DFT results

Calculations on an O vacancy near the interface of SiO2 on Si(001) (model 3) (0.3 Å into the Si from interface 1, at a site bonded to 2 Si) with TASK (remark: one site in one model; shallow levels aren't counted) yield a charge state stable for all Fermi levels in the Si band gap of 0.00 e.